Computed values

We ran r2SCAN on monoclinic Ce$_2$PmSmN$_4$ in #10 and found that its net magnetic moment excluding the Pm and Sm 4f moments is 0.00 μB per formula unit.